crystal	space group	case	theory	result
ordered Zr0.25Ti0.75Se3	Cm	[100] axis strained uniaxially by -0.5%	HSE06+D3	longest Zr bond length in the first coordination shell 2.864 Å; mean ε_trans 0.058 %
AuCu4In	Cmmm	cell parameters taken from AuAg4In	HLE17	N(E) within ~0.2 eV of EF 0.283 states/eV per atom